First-principles data

| Compound | Symmetry | Case | Theory | Result |
|---|---|---|---|---|
| Sr2BiTaO6 | Pmm2 | at 8 GPa | PBEsol | longest distance from Sr to its first shell of neighbours 2.980 Å; change in volume -9.756 % |
| strontium diiodide (SrI2) | Pnma | ε_[100] = -1.5%, uniaxial | PBE | longest distance from Sr to its first shell of neighbours 3.468 Å; mean transverse strain 0.457 % |
| barium strontium titanium oxide (Ba2SrTi3O9) | Cm | biaxially strained by -0.5% in the (001) plane | r2SCAN | longest distance from Sr to its first shell of neighbours 2.897 Å |
| Sr2LaTaAs4 | C2/m | -0.5% uniaxial strain along [010] | PBE | longest distance from Sr to its first shell of neighbours 3.236 Å; mean transverse strain 0.140 % |
| strontium titanium trioxide (SrTiO3) | Amm2 | at 4.5 gigapascals | PBEsol | longest distance from Sr to its first shell of neighbours 2.741 Å; change in volume -2.409 % |
| ordered SrTi0.5Hf0.5O3 | Amm2 | - | PBE | longest distance from Sr to its first shell of neighbours 3.153 Å |
| Sr3Zr3Co2Ni2 | Cm | -0.5% biaxial strain in the (100) plane | PBEsol | longest distance from Sr to its first shell of neighbours 3.250 Å; strain normal to the (100) plane 0.290 % |
| TiHfZrSr3O9 | Amm2 | at 6 gigapascals | r2SCAN | longest distance from Sr to its first shell of neighbours 2.936 Å; change in volume -3.170 % |
| ordered Ba0.5Sr0.5TiO3 | Amm2 | at 6 gigapascals | PBEsol | longest distance from Sr to its first shell of neighbours 2.766 Å; change in volume -3.561 % |
| Sr3CdFe2O6 | C2/m | +0.8% biaxial strain in the (100) plane | PBE | longest distance from Sr to its first shell of neighbours 2.763 Å; strain normal to the (100) plane -0.610 % |
| Ca2Sr2As2O | Cmm2 | biaxially strained by -2% in the (100) plane | r2SCAN | longest distance from Sr to its first shell of neighbours 2.697 Å; strain normal to the (100) plane 1.204 % |
| BaSrCoNiO5 | Pmmm | - | PBE | longest distance from Sr to its first shell of neighbours 2.789 Å |
| strontium lead hafnium oxide (SrPbHf2O6) | Pmm2 | biaxially strained by -3% in the (001) plane | PBE | longest distance from Sr to its first shell of neighbours 3.354 Å; strain normal to the (001) plane 4.394 % |
| ordered Ba0.5Sr0.5HfO3 | Amm2 | biaxially strained by +2% in the (001) plane | LDA | longest distance from Sr to its first shell of neighbours 2.950 Å; strain normal to the (001) plane -1.381 % |
| strontium copper oxide (SrCu2O3) | Cmmm | biaxially strained by -2.4% in the (010) plane | r2SCAN | longest distance from Sr to its first shell of neighbours 2.638 Å; strain normal to the (010) plane 1.565 % |
| SrTiPt2Ga2 | Imm2 | at 2 GPa | PBE | longest distance from Sr to its first shell of neighbours 3.805 Å; change in volume -2.319 % |
| orthorhombic perovskite strontium tin oxide | Pnma | ε_[010] = +2%, uniaxial | PBE | longest distance from Sr to its first shell of neighbours 2.890 Å; mean transverse strain -0.559 % |
| ordered Sr0.25Ca0.75Si2 | C222 | ε_[010] = -1.2%, uniaxial | r2SCAN | longest distance from Sr to its first shell of neighbours 3.284 Å; mean transverse strain 0.413 % |
| strontium hafnium ruthenium oxide (Sr2HfRuO6) | C2/m | biaxially strained by -1% in the (001) plane | PBE | longest distance from Sr to its first shell of neighbours 3.179 Å; strain normal to the (001) plane 0.924 % |
| ordered Ba0.5Sr0.5F2 | Pmn21 | - | PBE | longest distance from Sr to its first shell of neighbours 2.676 Å |
| SrPb | Cmcm | - | PBEsol | longest distance from Sr to its first shell of neighbours 3.998 Å |
| HgSrPBr | Pmm2 | ε_[001] = -2%, uniaxial | PBE | longest distance from Sr to its first shell of neighbours 3.217 Å |
| ordered Ba0.25Sr0.75SiN2 | Cm | biaxially strained by +3% in the (001) plane | PBEsol | longest distance from Sr to its first shell of neighbours 2.965 Å; strain normal to the (001) plane -1.522 % |
| Sr2Tl2NP | Pmmm | at 1 GPa | r2SCAN | longest distance from Sr to its first shell of neighbours 3.317 Å; change in volume -2.580 % |